compound  symmetry  experimental value  theory  computed bandgap energy [eV]
PbSnMgSe3  Imm2  -  r2SCAN-L  0.60
PtAu  Cmmm  Au0.5Pt0.5 (alloy): band gap 0 eV (metallic, no gap)  r²SCAN  0.00